Calculations on C$_{16}$H$_{10}$CuN$_{12}$ (P$\bar{1}$, #2) with r²SCAN+rVV10 yield a Cu 3d orbital occupancy per atom of 9.2, an occupied Cu 3d band centre relative to the VBM of -2.13 eV, a C 2p orbital occupancy per atom of 2.5, an occupied C 2p band centre relative to the VBM of -5.02 eV, a N 2p orbital occupancy per atom of 3.6 and an occupied N 2p band centre relative to the VBM of -4.11 eV.
Calculations on C$_{20}$H$_{20}$F$_4$N$_8$O$_{10}$ (P$\bar{1}$, #2) with r²SCAN+rVV10 yield a C 2p orbital occupancy per atom of 2.2, an occupied C 2p band centre relative to the VBM of -5.79 eV, a H 1s orbital occupancy per atom of 0.6, an occupied H 1s band centre relative to the VBM of -6.21 eV, an O 2p orbital occupancy per atom of 4.6 and an occupied O 2p band centre relative to the VBM of -3.38 eV.
With DFT (r2SCAN), we obtain for Sc11Ir4Al9 (Cmmm) a Sc 3d orbital occupancy per atom of 1.9, a centroid of the occupied Sc 3d PDOS (E$_F$ = 0) of -1.98 eV, an Ir 5d orbital occupancy per atom of 8.1, a centroid of the occupied Ir 5d PDOS (E$_F$ = 0) of -2.91 eV, an Al 3p orbital occupancy per atom of 2.4 and a centroid of the occupied Al 3p PDOS (E$_F$ = 0) of -2.51 eV.
Calculations on Y$_2$C$_2$F (C2/c, #15) with DFT (r2SCAN) yield an Y 4d orbital occupancy per atom of 1.7, a centroid of the occupied Y 4d PDOS (E$_F$ = 0) of -3.25 eV, a C 2p orbital occupancy per atom of 3.0, a centroid of the occupied C 2p PDOS (E$_F$ = 0) of -4.10 eV, a F 2p orbital occupancy per atom of 5.6 and a centroid of the occupied F 2p PDOS (E$_F$ = 0) of -8.29 eV.